{"formula": "silicon monotelluride (SiTe)", "sg": "#36", "xc": "r²SCAN+D4", "bulk modulus [GPa]": 26}
{"formula": "ZnAuLi2", "sg": "#216", "xc": "r²SCAN, intrinsic part, bands filled at 300 K", "spin Hall conductivity in r2SCAN with the spin along its own flow [ħ/e S/cm]": 0, "spin Hall conductivity in r2SCAN [ħ/e S/cm]": 451}
{"formula": "MnNiCuO4", "sg": "#74", "xc": "r²SCANh", "formation energy [eV per atom]": -1.47}
{"formula": "A15 BiNb3", "xc": "r²SCAN", "width of the hyperbolic range of photon energy [eV]": 0.00, "chroma C*": 4, "lightness L*": 81, "redness a*": -2, "yellowness b*": 3, "least plasma energy over polarisations [eV]": 2.21}
{"formula": "GaZnSr", "sg": "#194", "xc": "r²SCAN", "remark": "the magnetic order is undecided", "magnetic moment [μB per atom]": 0.11}
{"formula": "DyAsTe", "sg": "#62", "case": "start: HSE06", "xc": "G0W0 from HSE06", "remark": "4f levels left out", "least direct gap by G0W0 from HSE06 [eV]": 0.78, "excess of the least direct gap over the band gap by G0W0 from HSE06 [eV]": 0.09}
{"formula": "BeMo (111)", "sg": "#63", "xc": "r²SCAN", "work function [eV]": 4.81}
{"formula": "Zr4BN2", "sg": "#63", "xc": "r²SCAN with the coupling to phonons", "Sommerfeld coefficient γ in r2SCAN [mJ/(mol K²)]": 6.29}
{"formula": "CuAsO4", "sg": "#15", "xc": "r²SCAN+rVV10", "formation energy [eV per atom]": -0.98}
{"formula": "SnCd2GeP4", "sg": "#82", "xc": "ensemble Monte Carlo (on r²SCAN's valleys corrected by HSE06)", "fall of the electrons' velocity between the field of its maximum and twice that field [%]": 29, "maximum drift velocity of electrons [10⁷ cm/s]": 2.083, "field at which electrons reach 90% of their maximum velocity [kV/cm]": 6.8, "electron mobility along the field by Monte Carlo [cm²/(V s)]": 4400, "field at the electrons' peak velocity [kV/cm]": 9.8, "mean energy of electrons at 100 kV/cm [eV]": 0.611}
{"formula": "AlGd3O6", "sg": "#36", "xc": "r²SCAN+rVV10", "shear modulus [GPa]": 66, "Young's modulus [GPa]": 173}
{"formula": "Mo3Li4O8", "sg": "#5", "xc": "r²SCAN+U, with HSE06's ε∞", "highest vibration at Γ, with the longitudinal shift [cm⁻¹]": 773, "largest principal refractive index": 2.49}
{"formula": "Al4Zr3C6", "sg": "#166", "xc": "r²SCAN", "shear modulus [GPa]": 143, "Young's modulus [GPa]": 346}
{"formula": "Ba2BiNbO6", "sg": "R-3", "xc": "r²SCAN+rVV10", "formation energy [eV per atom]": -2.76}
{"formula": "Cu2InGaO4", "sg": "P-3m1", "xc": "HSE06", "calculated least direct gap [eV]": 3.01, "calculated band gap with spin-orbit coupling [eV]": 1.85}
{"formula": "BaAgGe", "sg": "P63/mmc", "xc": "r²SCAN", "shear modulus [GPa]": 19, "Young's modulus [GPa]": 51}
{"formula": "Fe3Sc2Si (10-12)", "sg": "#194", "xc": "r²SCAN", "work function [eV]": 3.32}
{"formula": "Pt2CsTe3", "sg": "#166", "xc": "r²SCAN+rVV10", "calculated band gap [eV]": 0.76}
{"formula": "tin hexaselenohypodiphosphate (Sn2P2Se6)", "sg": "#7", "xc": "r²SCAN+rVV10", "lattice thermal conductivity along a at 300 K by the Boltzmann equation in r2SCAN [W/(m K)]": 0.66, "lattice thermal conductivity along b at 300 K by the Boltzmann equation in r2SCAN [W/(m K)]": 0.52, "lattice thermal conductivity along c at 300 K by the Boltzmann equation in r2SCAN [W/(m K)]": 0.61, "free path beyond which half of the heat is carried at 300 K by the Boltzmann equation in r2SCAN [nm]": 20.9, "mean lattice thermal conductivity with one isotope of each element at 300 K by the Boltzmann equation in r2SCAN [W/(m K)]": 0.60, "share of the heat-carrying phonons' scattering that is by four-phonon collisions at 300 K by the Boltzmann equation in r2SCAN [%]": 9.9}
{"formula": "MgTaN2", "sg": "I41/amd", "xc": "r²SCAN", "least plasma energy over polarisations [eV]": 2.89, "ratio of the second-greatest to the greatest of the three principal plasma energies": 1, "share of sunlight that a flat surface absorbs [%]": 43, "transmittance of daylight through a film 10 nm thick [%]": 70, "plasmonic quality −ε1/ε2 at 633 nm": 0.00, "reflectance at 633 nm [%]": 67}
{"formula": "Nb2LiO5", "sg": "#63", "xc": "r²SCAN", "remark": "without scattering by electrons", "lattice thermal conductivity along a at 300 K by the Boltzmann equation in r2SCAN [W/(m K)]": 8.86, "lattice thermal conductivity along b at 300 K by the Boltzmann equation in r2SCAN [W/(m K)]": 5.78, "lattice thermal conductivity along c at 300 K by the Boltzmann equation in r2SCAN [W/(m K)]": 6.07, "mean lattice thermal conductivity with one isotope of each element at 300 K by the Boltzmann equation in r2SCAN [W/(m K)]": 6.91, "lattice thermal conductivity in its best direction at 300 K by the Boltzmann equation in r2SCAN [W/(m K)]": 8.86}
{"formula": "PbBAsO5", "sg": "#144", "xc": "HSE06", "calculated least direct gap [eV]": 5.55, "calculated band gap with spin-orbit coupling [eV]": 4.96, "density [g/cm³]": 5.99, "energy above competing phases [meV/atom]": -2, "experiment": "PbBAsO5 (phase not stated): density 6.098 g/cm³ (single crystal, X-ray density)"}
{"formula": "delafossite ScAgO2", "sg": "#166", "case": "temperature: 300", "xc": "HSE06", "lattice thermal conductivity along c at 300 K by the Boltzmann equation in HSE06 [W/(m K)]": 32.86}
{"formula": "Y6RuO12", "sg": "R-3", "xc": "Boltzmann equation in r²SCAN", "share of the lattice thermal conductivity that is tunnelling between modes at 300 K by the Boltzmann equation in r2SCAN [%]": 15.00, "mean width of the phonons, as a share of their frequency, in r2SCAN at 300 K [%]": 2.9}